Calculated properties

gas-phase ion-pair dissociation e⁻ + CoOCl → CoO⁺ + Cl⁻ + e⁻ / PBE0-D3(BJ)//ωB97X-D3(BJ) (remark: not checked against measurements) / thermochemical onset at 0 K 9.19 eV
gas-phase ion-pair dissociation e⁻ + MoO2FCl → MoO2F⁺ + Cl⁻ + e⁻ / ωB97M-V//ωB97X-D3(BJ) (remark: not checked against measurements) / thermochemical onset at 0 K 10.21 eV
gas-phase dissociative ionization e⁻ + CoCp(OH2) → Co(OH2)⁺ + Cp + 2 e⁻ / B2GP-PLYP-D3(BJ)//ωB97X-D3(BJ) (remark: not checked against measurements) / thermochemical onset at 0 K 9.55 eV
O⁻ production by DEA to gas-phase PtO2 with PtO as the neutral fragment / ωB97M-V//ωB97X-D3(BJ) (remark: not checked against measurements; unsure, as CCSD(T) disagrees) / thermochemical onset at 0 K 2.87 eV
gas-phase ion-pair formation e⁻ + MoCl2(PMe3)2 → MoCl2(PMe3)⁻ + PMe3⁺ + e⁻ / ωB97M-V//ωB97X-D3(BJ) (remark: not checked against measurements; a ground state's spin is unsure) / thermochemical onset at 0 K 8.41 eV
gas-phase dissociative electron attachment e⁻ + RhCp(CO)(PH3) → RhCp(PH3)⁻ + CO / PBE0-D3(BJ)//ωB97X-D3(BJ) (remark: not checked against measurements) / thermochemical onset at 0 K 1.61 eV
Br-loss channel forming Co(CO)3⁻ in DEA to gaseous CoBr(CO)3 / ωB97M-V//ωB97X-D3(BJ) (remark: not checked against measurements; far from the other functionals; the double hybrid and the other functionals disagree; a ground state's spin is unsure) / thermochemical onset at 0 K 1.77 eV
the gas-phase ion-pair formation e⁻ + SiH3(SH) → SiH2(SH)⁺ + H⁻ + e⁻ / B2GP-PLYP-D3(BJ)//ωB97X-D3(BJ) (remark: not checked against measurements) / thermochemical onset at 0 K 10.46 eV
gas-phase dissociative electron attachment e⁻ + TaCl3(OEt) → TaCl2(OEt) + Cl⁻ / ωB97M-V//ωB97X-D3(BJ) (remark: not checked against measurements; spin-contaminated) / thermochemical onset at 0 K 0.64 eV
gas-phase dissociative ionization e⁻ + BCl2(NMe3) → BCl(NMe3)⁺ + Cl + 2 e⁻ / r2SCAN-D4//ωB97X-D3(BJ) (remark: not checked against measurements) / thermochemical onset at 0 K 10.40 eV
Br-loss channel forming LuBr2⁻ in DEA to gaseous LuBr3 / PBE0-D3(BJ)//ωB97X-D3(BJ) (remark: not checked against measurements) / thermochemical onset at 0 K 2.78 eV
gas-phase dissociative electron attachment e⁻ + Zr(OMe)4(NH3) → Zr(OMe)3(NH3) + OCH3⁻ / r2SCAN-D4//ωB97X-D3(BJ) (remark: not checked against measurements) / thermochemical onset at 0 K 3.20 eV
H-loss channel forming AsH(NH2)⁻ in DEA to gaseous AsH2(NH2) / r2SCAN-D4//ωB97X-D3(BJ) (remark: not checked against measurements) / thermochemical onset at 0 K 2.10 eV
gas-phase dissociative electron attachment e⁻ + In(tBu)3 → In(tBu)2⁻ + tBu / r2SCAN-D4//ωB97X-D3(BJ) (remark: not checked against measurements) / thermochemical onset at 0 K 0.34 eV
gas-phase dissociative ionization e⁻ + CH2=CHCN → CHCHCN⁺ (rearranged) + H + 2 e⁻, parent molecule: acrylonitrile / B2GP-PLYP-D3(BJ)//ωB97X-D3(BJ) (remark: this method's mean absolute error is over its lab check's limit) / thermochemical onset at 0 K 13.67 eV
gas-phase dissociative ionization e⁻ + Sn(vinyl) → Sn + C2H3⁺ + 2 e⁻ / ωB97M-V//ωB97X-D3(BJ) (remark: not checked against measurements; an atom's spin-orbit lowering may be too small) / thermochemical onset at 0 K 11.10 eV